Calculations on Sb2AsTe in R-3m with PBEsol+SOC yield a ρ (I ∥ a) at 300 K of 19 micro-ohm cm and a c-axis resistivity at 300 K of 18 micro-ohm cm. Calculations on SrPdP in No. 194 with r2SCAN yield a ρ (I ∥ a) at 300 K of 18 micro-ohm cm and a c-axis resistivity at 300 K of 710 micro-ohm cm. With r2SCAN, we obtain for ScPdSi in No. 62 a ρ (I ∥ a) at 300 K of 100 micro-ohm cm, an electrical resistivity along the b axis at 300 K of 42 micro-ohm cm and a c-axis resistivity at 300 K of 120 micro-ohm cm. With PBEsol+SOC, we obtain for Ca2IrSi in No. 160 a ρ (I ∥ a) at 300 K of 34 micro-ohm cm and a c-axis resistivity at 300 K of 80 micro-ohm cm. Calculations on LaPdIn2 in No. 63 with r2SCAN yield a ρ (I ∥ a) at 300 K of 78 micro-ohm cm, an electrical resistivity along the b axis at 300 K of 72 micro-ohm cm and a c-axis resistivity at 300 K of 86 micro-ohm cm. Calculations on LaRh2Si2 in No. 139 with r2SCAN yield a ρ (I ∥ a) at 300 K of 33 micro-ohm cm and a c-axis resistivity at 300 K of 15 micro-ohm cm. Calculations on Nb2MoSn in No. 131 with PBEsol+SOC yield a ρ (I ∥ a) at 300 K of 99 micro-ohm cm and a c-axis resistivity at 300 K of 88 micro-ohm cm. Calculations on ZrGeSb in No. 129 with PBEsol+SOC yield a ρ (I ∥ a) at 300 K of 16 micro-ohm cm and a c-axis resistivity at 300 K of 66 micro-ohm cm. With r2SCAN, we obtain for Mo5As4 in I4/m a ρ (I ∥ a) at 300 K of 83 micro-ohm cm and a c-axis resistivity at 300 K of 24 micro-ohm cm. Calculations on ErIr3B2 in P6/mmm with r2SCAN yield a ρ (I ∥ a) at 300 K of 84 micro-ohm cm and a c-axis resistivity at 300 K of 30 micro-ohm cm. With r2SCAN, we obtain for RhHf2N2 in No. 139 a ρ (I ∥ a) at 300 K of 12 micro-ohm cm and a c-axis resistivity at 300 K of 79 micro-ohm cm. Calculations on PrNiGe3 in Cmmm with r2SCAN yield a ρ (I ∥ a) at 300 K of 23 micro-ohm cm, an electrical resistivity along the b axis at 300 K of 91 micro-ohm cm and a c-axis resistivity at 300 K of 26 micro-ohm cm.